{"compound": "(010) SnGeSeTe surface", "space_group": "Cc, No. 9", "system": "8.4 Å film", "method": "LDA", "remark": "doubtful: it includes the strain energy of another functional's geometry", "surface energy [J/m2]": 0.41}
{"compound": "Ba2Cu3Se2O2", "space_group": "I4/mmm", "system": "(100) surface, 6.0 Å film", "method": "vdW-DF2", "remark": "doubtful: it includes the strain energy of another functional's geometry", "surface energy [J/m2]": 0.61}
{"compound": "(101) ScMo2Al4 surface", "space_group": "I4/mmm, No. 139", "system": "8.2 Å film", "method": "LDA", "remark": "doubtful: it includes the strain energy of another functional's geometry", "surface energy [J/m2]": 2.01}
{"compound": "(100) Rh2In2Sn surface", "space_group": "P4/mbm, No. 127", "system": "10.6 Å film", "method": "r²SCAN+SOC", "remark": "doubtful: it includes the strain energy of another functional's geometry", "surface energy [J/m2]": 1.23}
{"compound": "(110) Mg4Au5Al surface", "space_group": "P4/mmm, No. 123", "system": "9.2 Å film", "method": "LDA", "remark": "doubtful: it includes the strain energy of another functional's geometry", "surface energy [J/m2]": 1.25}
{"compound": "Mg2ZrTi", "space_group": "P4mm", "system": "(110) surface, 8.4 Å film", "method": "r²SCAN+D3(BJ)", "surface energy [J/m2]": 1.58}
{"compound": "(10-10) BaCu2Al surface", "space_group": "R-3m, No. 166", "system": "7.4 Å film", "method": "HSE06", "remark": "doubtful: it includes the strain energy of another functional's geometry", "surface energy [J/m2]": 1.00}
{"compound": "(001) Pd2Ni surface", "space_group": "Immm, No. 71", "system": "12.2 Å film", "method": "HISS", "remark": "doubtful: it includes the strain energy of another functional's geometry", "surface energy [J/m2]": 0.99}
{"compound": "(110) HfRu2Ge surface", "space_group": "Fm-3m, No. 225", "system": "6.6 Å film", "method": "HSE06", "remark": "doubtful: it includes the strain energy of another functional's geometry", "surface energy [J/m2]": 2.48}
{"compound": "(10-10) Zr2RuGa3 surface", "space_group": "P6_3/mmc, No. 194", "system": "4.5 Å film", "method": "HSE06", "remark": "doubtful: it includes the strain energy of another functional's geometry", "surface energy [J/m2]": 1.69}
{"compound": "(100) Sr2ZnPAs surface", "space_group": "P2_1/m, No. 11", "system": "21.1 Å film", "method": "PBEsol", "surface energy [J/m2]": 0.41}
{"compound": "(111) EuPd3 surface", "space_group": "Pm-3m, No. 221", "system": "4.7 Å film", "method": "r2SCAN", "remark": "doubtful: it includes the strain energy of another functional's geometry", "surface energy [J/m2]": 1.09}
{"compound": "(010) AgIn2Te3I surface", "space_group": "Cm, No. 8", "system": "8.9 Å film", "method": "AM05", "remark": "doubtful: it includes the strain energy of another functional's geometry", "surface energy [J/m2]": 0.30}
{"compound": "(001) Au8ZnAl2 surface", "space_group": "P-1, No. 2", "system": "13.2 Å film", "method": "r2SCAN", "surface energy [J/m2]": 0.93}
{"compound": "(10-10) Y3NiIn2Ga3 surface", "space_group": "P-62m, No. 189", "system": "6.1 Å film", "method": "MACE-MPA-0 (machine-learned potential)", "surface energy [J/m2]": 0.83}
{"compound": "frankdicksonite (barium fluoride)", "system": "(110) face, 8.7 Å film", "method": "HSE06", "surface energy [J/m2]": 0.43, "experiment": "BaF2 (Fm-3m): surface energy = 0.28 J/m² (single crystal, solid-vapour)"}
{"compound": "(101) Ba3Ti2O6 surface", "space_group": "I4/mmm, No. 139", "system": "11.7 Å film", "method": "optPBE-vdW", "remark": "doubtful: it includes the strain energy of another functional's geometry", "surface energy [J/m2]": 0.90}
{"compound": "(001) tetratantalum hafnium pentacarbide surface", "space_group": "I4/mmm, No. 139", "system": "11.2 Å film", "method": "PET-OMat-S (machine-learned potential)", "surface energy [J/m2]": 1.24}
{"compound": "(101) Rb2TeO2F4 surface", "space_group": "I4/m, No. 87", "system": "10.2 Å film", "method": "r²SCAN+D4", "surface energy [J/m2]": 0.16}
{"compound": "(110) HfZrMoZn surface", "space_group": "F-43m, No. 216", "system": "7.0 Å film", "method": "r²SCAN+SOC", "remark": "doubtful: it includes the strain energy of another functional's geometry", "surface energy [J/m2]": 1.97}
{"compound": "SrIrZn2", "space_group": "P63/mmc", "system": "(10-10) surface, 7.4 Å film", "method": "PBEsol", "surface energy [J/m2]": 1.08}
{"compound": "(10-10) Rh2Au3Zn4 surface", "space_group": "P-3m1, No. 164", "system": "11.1 Å film", "method": "PET-OMat-S (machine-learned potential)", "surface energy [J/m2]": 1.27}
{"compound": "(11-20) SrNiGe2 surface", "space_group": "R-3m, No. 166", "system": "4.0 Å film", "method": "MACE-MPA-0 (machine-learned potential)", "surface energy [J/m2]": 0.75}
{"compound": "(10-11) hcp titanium surface", "system": "19.8 Å film", "method": "MEAM (force field)", "surface energy [J/m2]": 2.36, "experiment": "Ti (P63/mmc): mean surface energy = 1.7 J/m²"}